Computed values

the RPA on a reaction (on r2SCAN's orbitals) run on Mg3NbRh4 in Pmmm finished: energy to release solid magnesium in the random phase approximation = 0.53 eV per Mg atom
the RPA on a reaction (on r2SCAN's orbitals) run on Mg4Rh7As6 in Im-3m finished: energy to release solid magnesium in the random phase approximation = 1.35 eV per Mg atom